Calculated properties

1. AlEu2O7Sb in Imma, No. 74: r²SCAN net moment 1.09 μB per atom
2. F4H8N2OV in Pna21, No. 33: r2SCAN+U+rVV10 net moment 0.06 μB per atom
3. Ti4VFe3 in P4/mmm: r²SCAN net moment 0.00 μB per atom
4. Li2MnO8Rh3 in R-3m, No. 166: r2SCAN+U net moment 0.14 μB per atom
5. Tl2InUI6 in R3: r2SCAN+U net moment 0.30 μB per atom
6. vanadium(IV) sulfide (VS2) in R-3m, No. 166: r2SCAN+rVV10 net moment 0.33 μB per atom
7. Sr4Ca4Mn7TiO24 in Cm: r2SCAN+U net moment 0.07 μB per atom
8. FeGaIr2 in P4/mmm, No. 123: r²SCAN net moment 1.10 μB per atom